Calculated properties

We ran HSE06 on NiAgCu₂In₈ (C222) and found that its DOS within ~0.4 eV of E_F is 0.326 states/eV per atom.

We ran r2SCAN on an Au atom occupying an Ir lattice site (AuIr) (4-fold site) in Mg₂Ir₅GaB₂ (P4/mbm) (1 in 20) (remark: doubtful) and found that its DOS within ~0.4 eV of E_F is 0.233 states/eV per atom.

When a neutral Zn vacancy in Sc4Cu2ZnAl (R-3m) (32-atom cell) is calculated with HSE06, the DOS within ~0.4 eV of E_F is 0.550 states/eV per atom.

We ran rev-vdW-DF2 on a neutral vacant W site (VW) (next to 4 Ti and 4 W) in TiTaW₂ (P3̄m1) (36-atom cell) and found that its DOS within ~0.4 eV of E_F is 1.074 states/eV per atom.